DFT results

- O10 Si2 Zn5 (C222_1): r2SCAN meta-GGA V/N 12 Å3/atom
- As1 C1 V3 (Cmcm): r2SCAN meta-GGA density 6.65 g cm⁻³, formation energy ΔE_cp relative to the most competing phases 23 meV/atom, cohesive energy 5.50 eV/atom, total density of states (TDOS) at E_F 0.66 per eV per atom
- Al1 N1 Ti2 (P4/nmm): r2SCAN meta-GGA magnetization M 0.0 Bohr magnetons per atom
- I41/a CaMoO4(112) on P21/c LaVO4(001): r2SCAN+rVV10 work of separation per unit area 0.843 J/m², shortest nearest-neighbour distance across the interface 2.31 Å, dipole-induced potential shift at the interface 0.0916 eV
- Lu(10-10) (P6_3/mmc) contact on LiF(100) (Fm-3m): r2SCAN+rVV10 with HSE06 band edges (remark: this method failed a lab check: a barrier's change between two metals on one substrate) n-type Schottky barrier height 4.03 eV, p-type Schottky barrier height 7.82 eV
- BP(111)B (F-43m)/4H SiC(0001)A stack: r2SCAN+rVV10 with HSE06 band edges valence band offset E_v(BP) − E_v(SiC) 1.15 eV, conduction band offset E_c(BP) − E_c(SiC) -0.0389 eV
- In0.125Ga0.875As0.125Sb0.875/InxAl1−xAs (x = 0.125) heterojunction, (001) orientation, at the in-plane lattice constant of InP: HSE06 + spin-orbit coupling conduction band offset E_c(In0.125Al0.875As) − E_c(In0.125Ga0.875As0.125Sb0.875) -0.0253 eV, valence band offset E_v(In0.125Ga0.875As0.125Sb0.875) − E_v(In0.125Al0.875As) 1.19 eV, computed band gap E_g of In0.125Ga0.875As0.125Sb0.875 0.517 eV, computed band gap E_g of In0.125Al0.875As 1.68 eV
- GaP(110) (F-43m)/Cu3NbS4(110) (P-43m) stack: r2SCAN+rVV10 with HSE06 band edges valence band offset E_v(GaP) − E_v(Cu3NbS4) 0.747 eV, conduction band offset E_c(GaP) − E_c(Cu3NbS4) 0.382 eV
- Ge1 N4 Sn1 Zn2 (Pmn2_1): HSE06 hybrid DFT computed min. direct gap 1.94 eV, computed electronic band gap E_g with SOC included 1.94 eV
- Pd(110) (Fm-3m) contact on Mg3P2(110) (Ia-3): r2SCAN+rVV10 with HSE06 band edges (remark: this method failed a lab check: a barrier's change between two metals on one substrate) n-type Schottky barrier height 0.700 eV, p-type Schottky barrier height 1.53 eV
- BiOCl(001) (P4/nmm)/Ge(100) (Fd-3m) stack: r2SCAN+rVV10 with HSE06 band edges valence band offset E_v(BiOCl) − E_v(Ge) -3.66 eV, conduction band offset E_c(BiOCl) − E_c(Ge) -0.973 eV
- PbTe(110) (Fm-3m)/InSb(110) (F-43m) stack, fit 2: r2SCAN+rVV10 with HSE06 band edges valence band offset E_v(PbTe) − E_v(InSb) -0.396 eV, conduction band offset E_c(PbTe) − E_c(InSb) -0.100 eV
- Ta6C2N (P-31m): r2SCAN+rVV10 E_form -0.8 eV/atom
- P4/nmm SnO(001) on Cmce Ta3I7(001): r2SCAN+rVV10 with HSE06 band edges valence band offset E_v(SnO) − E_v(Ta3I7) 0.587 eV, conduction band offset E_c(SnO) − E_c(Ta3I7) -0.413 eV
- Ca1 Cd2 F4 Sb2 Sr2 (I4/mmm): r2SCAN+rVV10 magnetization M 0.0 Bohr magnetons per atom
- Fm-3m KBr(110) on F-43m YPtSb(110), fit 3: r2SCAN+rVV10 work of separation per unit area 0.479 J/m², shortest nearest-neighbour distance across the interface 2.96 Å, dipole-induced potential shift at the interface -1.58 eV